| formula | space group | system | method | theoretical largest energy gap near the Fermi level [eV] | theoretical occupied-unoccupied gap [eV] |
|---|---|---|---|---|---|
| Cd3Zn3S2Se4 | Cm | Hg_Zn (site 2 of 3), site fraction 1/9 | HISS | 2.317 | 2.317 |